{"formula": "Fe₃S", "sg": "I-4, no. 82", "xc": "GAM", "remark": "doubtful: it includes the strain energy of another functional's geometry", "enthalpy of formation [eV atom⁻¹]": 0.2}
{"formula": "InGa₄AsSb₄", "sg": "R3m, no. 160", "xc": "BEEF-vdW", "remark": "doubtful: it includes the strain energy of another functional's geometry", "enthalpy of formation [eV atom⁻¹]": -0.1}
{"formula": "TaNbWSi₆", "sg": "Fmm2, no. 42", "xc": "r2SCAN+D3(BJ)-ATM", "enthalpy of formation [eV atom⁻¹]": -0.4}
{"formula": "Sr₂CaIr", "sg": "Pnma, no. 62", "xc": "r2SCAN+SOC", "enthalpy of formation [eV atom⁻¹]": -0.2}
{"formula": "AlPSe₃", "sg": "R3, no. 146", "xc": "vdW-DF3-opt2", "remark": "doubtful: it includes the strain energy of another functional's geometry", "enthalpy of formation [eV atom⁻¹]": -0.4}
{"formula": "Y₂TeS", "sg": "R3m, no. 160", "xc": "DFT-PBEsol", "enthalpy of formation [eV atom⁻¹]": -1.8}
{"formula": "Sr₆Pt₂Au", "sg": "P-31m, no. 162", "xc": "DFT-HSE06", "remark": "doubtful: it includes the strain energy of another functional's geometry", "enthalpy of formation [eV atom⁻¹]": -0.6}
{"formula": "K₂CrOF₅", "sg": "Cmcm, no. 63", "xc": "DFT (LDA)", "remark": "doubtful: it includes the strain energy of another functional's geometry", "enthalpy of formation [eV atom⁻¹]": -2.8}
{"formula": "FeSN", "sg": "Pmn2₁, no. 31", "xc": "DFT-PBEsol", "enthalpy of formation [eV atom⁻¹]": -0.2}
{"formula": "Sn2PtS6", "sg": "C2/m", "case": "sheet, 1 layer", "xc": "r2SCAN+D3(BJ)", "enthalpy of formation [eV atom⁻¹]": -0.5}
{"formula": "Co₂PdSe₄", "sg": "C2/m, no. 12", "xc": "DFT-PBEsol", "enthalpy of formation [eV atom⁻¹]": -0.3}
{"formula": "Nb6VPt", "sg": "I4/mmm", "xc": "PET-OMAD-S (machine-learned potential)", "enthalpy of formation [eV atom⁻¹]": -0.1}
{"formula": "CaLaRh4In2", "sg": "P-6m2", "xc": "DFT-HSE06", "remark": "doubtful: it includes the strain energy of another functional's geometry", "enthalpy of formation [eV atom⁻¹]": -0.6}
{"formula": "CoCuSn₆", "sg": "R-3, no. 148", "xc": "DFT-r2SCAN", "enthalpy of formation [eV atom⁻¹]": 0.2}
{"formula": "CoPtIr₂Ge₂Si₆", "sg": "Pm, no. 6", "xc": "DFT-PBEsol", "enthalpy of formation [eV atom⁻¹]": -0.5}
{"formula": "Mg₈SiSn₃", "sg": "Pm-3m, no. 221", "xc": "DFT-PBEsol", "enthalpy of formation [eV atom⁻¹]": -0.2}
{"formula": "nickel(II) selenide", "sg": "R-3m, no. 166", "lab value": "NiSe (phase not stated): formation enthalpy = -14.1 kcal/mol (298 K)", "xc": "r2SCAN+D3(BJ)", "enthalpy of formation [eV atom⁻¹]": -0.3}
{"formula": "Ag₂GeSiS₄", "sg": "Pmn2₁, no. 31", "xc": "PET-OMAD-S (machine-learned potential)", "enthalpy of formation [eV atom⁻¹]": -0.4}
{"formula": "Sc3RuGa2Al3", "sg": "P-62m", "xc": "r2SCAN+SOC", "enthalpy of formation [eV atom⁻¹]": -0.7}
{"formula": "Zr2Ti2C3", "sg": "C2/m", "xc": "DFT-HSE06", "remark": "doubtful: it includes the strain energy of another functional's geometry", "enthalpy of formation [eV atom⁻¹]": -1.0}
{"formula": "Ti₂Nb₃N₅", "sg": "I4/mmm, no. 139", "xc": "SevenNet-0 (machine-learned potential)", "enthalpy of formation [eV atom⁻¹]": -1.3}
{"formula": "Nb₄Si₄BiSb₃", "sg": "I4mm, no. 107", "xc": "SG4", "remark": "doubtful: it includes the strain energy of another functional's geometry", "enthalpy of formation [eV atom⁻¹]": -0.5}
{"formula": "Y₂C₃N₆", "sg": "C2/m, no. 12", "xc": "DFT-PBEsol", "enthalpy of formation [eV atom⁻¹]": -0.8}
{"formula": "Ta₂Pt₄Ni₃", "sg": "C2/m, no. 12", "xc": "PET-OMat-S (machine-learned potential)", "enthalpy of formation [eV atom⁻¹]": -0.6}